Task: estimate the r2SCAN with half a core hole result for an O atom (neighbours Zn at 1.90 Å (which has 3 O), Ga at 1.96 Å (5 O), In at 2.23 Å (5 O), In at 2.49 Å (5 O); 3.26 Å from the defect) at an O vacancy (charge +2; the missing O was bonded to 1 Ga and 2 Zn; nearest metals Zn at 2.1 Å, Zn at 3.1 Å, Zn at 3.3 Å, Zn at 3.4 Å and In at 3.4 Å) in amorphous InGaZnO4 of low density (5.24 g/cm³) (remark: such values missed their lab check; a learned potential made the glass; includes a lasting rearrangement of the glass).
Answer: shift of the onset of the O K-edge absorption (relative to the same atom without the defect) -0.51 eV and shift of the centroid of the O K-edge absorption (relative to the same atom without the defect) -0.25 eV